Calculated properties

r2SCAN run on ZrSi2 (Cmcm), C49 structure, axes c < a < b, in tension along [100], other stresses relaxed finished: Young's modulus (at small strain) = 205 GPa
r2SCAN+rVV10 run on P (Cmce), black-phosphorus-type structure, axes a < c < b, in tension along [010], other stresses relaxed finished: Young's modulus (at small strain) = 46 GPa